Formula; Case; Method; Remark; Standard Gibbs free energy change at 25 °C [kJ/mol]
the aqueous conversion of [Zn(C2H3O3)(H2O)4]⁺ (octahedral, singlet, ligand bound by 1 alcohol OH and 1 carboxyl O, protonated at coordinated alcohol O) to [Zn(C2H3O3)(H2O)5]⁺ (octahedral, singlet, ligand bound by 1 carboxyl O, protonated at alcohol O); "balanced by liquid water; ligand, in any protonation state: glycolate"; LC-ωPBE-D3(BJ)/SMD//B3LYP-D4 with no outer waters; not checked against measurements; 9.2
the aqueous conversion of [Sr(OH)2(H2O)6] (distorted square antiprismatic, singlet) to [Sr(OH)2(H2O)5] (capped trigonal prismatic, singlet); balanced by liquid water; LC-ωPBE-D3(BJ)/SMD//B3LYP-D4 with no outer waters; not checked against measurements; -2.0
aqueous conversion of [Pb(C2H3N3)(H2O)5]²⁺ (distorted pentagonal pyramidal, singlet, ligand bound by 1 ring N, protonated at ring N) to [Pb(C2H3N3)(H2O)3]²⁺ (seesaw, singlet, ligand bound by 1 ring N, protonated at ring N); "balanced by liquid water; ligand, in any protonation state: 1,2,4-triazole"; LC-ωPBE-D3(BJ)/SMD//B3LYP-D4 with no outer waters; not checked against measurements; -12.7
aqueous conversion of [Ga(C7H5O2)(H2O)5]²⁺ (octahedral, singlet, ligand bound by 1 carboxyl O) to [Ga(C7H5O2)(H2O)4]²⁺ (octahedral, singlet, ligand bound by 2 carboxyl O); "balanced by liquid water; ligand, in any protonation state: benzoate"; PBE0-D3(BJ)/SMD//B3LYP-D4 with no outer waters; not checked against measurements; 18.4
aqueous conversion of [Hf(CH3O3S)(OH)3(H2O)2] (distorted octahedral, singlet, ligand bound by 1 sulfuryl O) to [Hf(CH3O3S)(OH)3(H2O)3] (capped octahedral, singlet, ligand bound by 1 sulfuryl O); "balanced by liquid water; ligand, in any protonation state: methanesulfonate"; ωB97M-V/SMD//B3LYP-D4 with no outer waters; not checked against measurements; 22.2
aqueous conversion of [Cr(OH)(H2O)4]⁺ (square pyramidal, quintet) to [Cr(OH)(H2O)3]⁺ (square planar, quintet); balanced with H2O(l); PBE0-D3(BJ)/SMD//B3LYP-D4 with no outer waters; not checked against measurements; 2.3
aqueous conversion of [Cd(C2H4O7P2)(H2O)4]²⁻ (distorted octahedral, singlet, ligand bound by 2 phosphoryl O, protonated at alcohol O) to [Cd(C2H5O7P2)(OH)(H2O)2]²⁻ (trigonal bipyramidal, singlet, ligand bound by 2 phosphoryl O, protonated at alcohol O and phosphoryl O); "balanced by liquid water; ligand, in any protonation state: 1-hydroxyethane-1,1-diphosphonate"; LC-ωPBE-D3(BJ)/SMD//B3LYP-D4 with no outer waters; not checked against measurements; -3.8
aqueous conversion of [Pb(NH3)(OH)(H2O)2]⁺ (distorted seesaw, singlet) to [Pb(NH3)(OH)(H2O)]⁺ (trigonal pyramidal, singlet); balanced with H2O(l); ωB97M-V/SMD//B3LYP-D4 with no outer waters; not checked against measurements; -1.5
aqueous conversion of [Al(C4H5O6)(H2O)4]²⁺ (octahedral, singlet, ligand bound by 1 alcohol OH and 1 carboxyl O, protonated at alcohol O, carboxyl O and coordinated alcohol O) to [Al(C4H5O6)(H2O)5]²⁺ (octahedral, singlet, ligand bound by 1 carboxyl O, protonated at alcohol O ×2 and carboxyl O); "balanced by liquid water; ligand, in any protonation state: L-tartrate"; ωB97M-V/SMD//B3LYP-D4 with no outer waters; not checked against measurements; -1.3
aqueous conversion of [Co(C2H4O7P2)(H2O)3]⁻ (octahedral, quintet, ligand bound by 1 alcohol O and 2 phosphoryl O, protonated at phosphoryl O) to [Co(C2H4O7P2)(H2O)2]⁻ (trigonal bipyramidal, quintet, ligand bound by 1 alcohol O and 2 phosphoryl O, protonated at phosphoryl O); "balanced by liquid water; ligand, in any protonation state: 1-hydroxyethane-1,1-diphosphonate"; LC-ωPBE-D3(BJ)/SMD//B3LYP-D4 with no outer waters; "not checked against measurements; a ligand is largely a radical, so the oxidation state is only formal"; 10.1
aqueous conversion of [Ag(C3H4N2)(H2O)3]⁺ (roughly tetrahedral, singlet, ligand bound by 1 ring N, protonated at ring N) to [Ag(C3H4N2)(H2O)]⁺ (linear, singlet, ligand bound by 1 ring N, protonated at ring N); "balanced by liquid water; ligand, in any protonation state: pyrazole"; PBE0-D3(BJ)/SMD//B3LYP-D4 with no outer waters; not checked against measurements; -18.4
aqueous conversion of [Ba(C2H4NO2)(H2O)8]⁺ (distorted tricapped trigonal prismatic, singlet, ligand bound by 1 carboxyl O) to [Ba(C2H4NO2)(H2O)6]⁺ (dodecahedral, singlet, ligand bound by 2 carboxyl O); "balanced by liquid water; ligand, in any protonation state: glycinate"; ωB97M-V/SMD//B3LYP-D4 with no outer waters; not checked against measurements; -2.4
the aqueous conversion of [Ag(H2O)5]⁺ (trigonal bipyramidal, singlet) to [Ag(H2O)4]⁺ (tetrahedral, singlet); balanced by liquid water; r²SCAN-D4/SMD//B3LYP-D4 with no outer waters; "not checked against measurements; a structure keeps a stray imaginary mode"; 1.9
the aqueous conversion of [Si(C7H4O3)(OH)3]⁻ (trigonal bipyramidal, singlet, ligand bound by 1 carboxyl O and 1 phenolic O) to [Si(C7H5O3)(OH)4]⁻ (trigonal bipyramidal, singlet, ligand bound by 1 phenolic O, protonated at carboxyl O); "balanced by liquid water; ligand, in any protonation state: salicylate"; r²SCAN-D4/SMD//B3LYP-D4 with no outer waters; not checked against measurements; 24.1
aqueous conversion of [Fe(C2HO4)(H2O)5]²⁺ (octahedral, sextet, ligand bound by 1 carboxyl O, protonated at carboxyl O) to [Fe(C2HO4)(H2O)4]²⁺ (octahedral, sextet, ligand bound by 2 carboxyl O, protonated at carboxyl O); "balanced by liquid water; ligand, in any protonation state: oxalate"; ωB97M-V/SMD//B3LYP-D4 with no outer waters; not checked against measurements; -6.9
aqueous conversion of [Y(C6H4O2)(H2O)7]⁺ (capped square antiprismatic, singlet, ligand bound by 2 phenolic O) to [Y(C6H4O2)(H2O)6]⁺ (dodecahedral, singlet, ligand bound by 2 phenolic O); "balanced by liquid water; ligand, in any protonation state: catecholate"; PBE0-D3(BJ)/SMD//B3LYP-D4 with no outer waters; not checked against measurements; -22.6
[GaCl(OH)(H₂O)₄]⁺(aq) → [GaCl(OH)(H₂O)₃]⁺(aq) step (octahedral → TBP, both in the singlet state); balanced with H2O(l); r²SCAN-D4/SMD//B3LYP-D4 with no outer waters; not checked against measurements; 2.0
aqueous conversion of [Mn(OH)2(H2O)4]⁺ (octahedral, quintet) to [Mn(OH)2(H2O)3]⁺ (square pyramidal, quintet); balanced with H2O(l); PBE0-D3(BJ)/SMD//B3LYP-D4 with no outer waters; not checked against measurements; 2.4
the aqueous conversion of [MoO2(OH)2(H2O)] (distorted trigonal bipyramidal, singlet) to [MoO2(OH)2] (tetrahedral, singlet); balanced by liquid water; LC-ωPBE-D3(BJ)/SMD//B3LYP-D4 with no outer waters; not checked against measurements; -9.4
the aqueous conversion of [YF2(OH)(H2O)5] (square antiprismatic, singlet) to [YF2(OH)(H2O)4] (capped trigonal prismatic, singlet); balanced by liquid water; ωB97M-V/SMD//B3LYP-D4 with 12 explicit outer waters and a learned potential's vibrations; "not checked against measurements; unsure by about 10 kJ/mol"; 4.0
aqueous conversion of [Fe(C2H6NO)(H2O)4]²⁺ (octahedral, sextet, ligand bound by 1 alcohol O and 1 amine N) to [Fe(C2H7NO)(OH)(H2O)4]²⁺ (octahedral, sextet, ligand bound by 1 alcohol O, protonated at amine N); "balanced by liquid water; ligand, in any protonation state: ethanolamine"; PBE0-D3(BJ)/SMD//B3LYP-D4 with no outer waters; not checked against measurements; -2.1
aqueous conversion of [In(HO2)(H2O)5]²⁺ (octahedral, singlet, ligand bound by 1 O, protonated at O) to [In(HO2)(H2O)6]²⁺ (capped octahedral, singlet, ligand bound by 1 O, protonated at O); "balanced by liquid water; ligand, in any protonation state: peroxide"; LC-ωPBE-D3(BJ)/SMD//B3LYP-D4 with no outer waters; not checked against measurements; 21.7
aqueous conversion of [MoO2(C9H6NO)(OH)(H2O)] (distorted octahedral, singlet, ligand bound by 1 phenolic O and 1 ring N) to [MoO3(C9H7NO)] (tetrahedral, singlet, ligand bound by 1 phenolic O, protonated at ring N); "balanced by liquid water; ligand, in any protonation state: 8-hydroxyquinolinate"; PBE0-D3(BJ)/SMD//B3LYP-D4 with no outer waters; not checked against measurements; 9.9
aqueous conversion of [Sc(HPO4)(H2O)5]⁺ (pentagonal bipyramidal, singlet, ligand bound by 2 phosphoryl O, protonated at phosphoryl O) to [Sc(H2PO4)(OH)(H2O)5]⁺ (capped trigonal prismatic, singlet, ligand bound by 1 phosphoryl O, protonated at phosphoryl O ×2); "balanced by liquid water; ligand, in any protonation state: phosphate"; r²SCAN-D4/SMD//B3LYP-D4 with no outer waters; not checked against measurements; 10.2